cubic InAs (F-43m, cubic) by PBEsol (remark: the host's gap nearly or wholly closes in this functional) => force constant k of the As–In stretch (4 nearest In atoms) 5.2 eV/Å²